First-principles data

gaseous GaH(NH3), name: amminehydridogallium
functional: ωB97M-V without VV10//ωB97X-D3(BJ)
remark: not checked against measurements
mean static electronic polarizability: 8.82 Å³

step in which adsorbed CH₃CH(CH₃)NC(CH₃)O and adsorbed O react to give adsorbed CH₃C(CH₃)NC(CH₃)O and adsorbed OH on Cu(111)
functional: optB88-vdW//rev-vdW-DF2
remark: the same calculation in rev-vdW-DF2 missed its lab check
activation barrier from the separately adsorbed reactants: 0.96 eV

gas-phase dissociation AlH(NMe2)2 → AlH(NMe2) + NMe2
functional: PBE0-D3(BJ)//ωB97X-D3(BJ)
remark: not checked against measurements
bond dissociation energy at 0 K: 3.68 eV

amorphous MoO3 with 4.1 OH per nm² (a model of molybdenum's native oxide), reaction O-H* + Ru(EtCp)2 → O-Ru(EtCp)* + EtCpH (Ru(EtCp)2 = bis(ethylcyclopentadienyl)ruthenium), 1.46 nm² cell, gas at 10 Pa
functional: transition-state theory on optB88-vdW//r²SCAN+rVV10
remark: r2SCAN+rVV10 missed its lab check on sticking probabilities; an electron probably moves on adsorption; its electronic state is in doubt; one patch of a glass that a learned potential made; the adsorbed molecule is an ion
log10 of the net rate per site in s⁻¹, ignoring competing reactions (150 °C): -4.5
log10 of the net rate per site in s⁻¹, ignoring competing reactions (250 °C): -0.7
log10 of the net rate per site in s⁻¹, ignoring competing reactions (350 °C): 0.8
log10 of the net rate per site in s⁻¹, ignoring competing reactions (450 °C): 0.7

an isolated pair of neutral O and Cs atoms, lowest electronic state found, relative to the separate atoms
functional: scalar-relativistic r²SCAN
remark: not checked against measurements
interaction energy (1.1 Å apart): 41.35 eV
interaction energy (1.2 Å apart): 23.54 eV
interaction energy (1.3 Å apart): 12.83 eV
interaction energy (1.4 Å apart): 6.422 eV
interaction energy (1.5 Å apart): 2.596 eV
interaction energy (1.6 Å apart): 0.283 eV

bilayer of WSSe (Se-W-S from the bottom) on MoSe2 midway between AbA BcB and AbA CaC stacking, stacking sequence read from the bottom up, capital letters denote anions, lattice-matched by strain
functional: rev-vdW-DF2
remark: not checked against measurements; sensitive to the choice of valence shells
energy relative to AbA BcB stacking: 14.92 meV per unit cell
interlayer spacing between the facing atomic planes: 3.314 Å

interstitial H in amorphous In-Ga-Zn-O with an In:Ga:Zn atomic ratio of 3:1:2, total charge -1, r(H–In) = 1.70 Å, r(H–Ga) = 1.88 Å, r(H···O) = 2.11 Å to the nearest O
functional: r2SCAN
remark: a learned potential made the glass; this method's wavenumbers just missed their lab check
highest harmonic wavenumber of H: 1933 cm-1
Bader charge of H: -0.35 e

the reaction TiCpCl2* + AlH3Cl* → TiHCpCl2* + AlH2Cl* on Al-terminated Al3Ti(110)
functional: r²SCAN+rVV10//rev-vdW-DF2
remark: the same calculation in rev-vdW-DF2 missed its lab check; may include the slab's own magnetism; only an estimate, as no saddle converged
activation barrier from the separately adsorbed reactants: 0.50 eV

SiI2 adsorbed on Si-terminated CoSi2(111)
functional: rev-vdW-DF2
remark: this method missed its lab check on binding energies
harmonic free energy of adsorption at 10 Pa (200 °C): -1.07 eV
harmonic free energy of adsorption at 10 Pa (300 °C): -0.80 eV
harmonic free energy of adsorption at 10 Pa (400 °C): -0.53 eV

interstitial F in amorphous InGaZnO4 of low density (5.24 g/cm³), at a site where it rests at charge -1 as a fluoride ion, with F bonded to Ga at 2.00 Å, In at 2.13 Å, Fermi level at the conduction band minimum, against ½F2
functional: DD-PBE0
remark: a learned potential made the glass; not checked against measurements; one site in one model
formation energy (charge -1): -4.05 eV

non-crystalline In–Ga–Zn oxide with [In]:[Ga]:[Zn] = 1:1:4, O atom (bonded to 1 Ga and 3 Zn; 2.90 Å from the defect) at an O vacancy (charge 0; the missing O was bonded to 1 In and 3 Zn; nearest metals Zn at 1.5 Å, Zn at 1.7 Å, In at 1.9 Å, Zn at 2.5 Å and Zn at 3.6 Å)
functional: HSE06 on r²SCAN geometries
remark: such values missed their lab check; a learned potential made the glass
quadrupole coupling C_Q of ¹⁷O: -2.91 MHz

single Rh adatom on bare wurtzite ZnO(10-10)
functional: transition-state theory on HSE06//r²SCAN+rVV10 with r²SCAN+rVV10's prefactor
remark: the same calculation in r2SCAN+rVV10 missed its lab check on barriers
rate per path of hopping in the easiest direction (25 °C): 1.1e+10 s⁻¹
rate per path of hopping in the easiest direction (100 °C): 3e+10 s⁻¹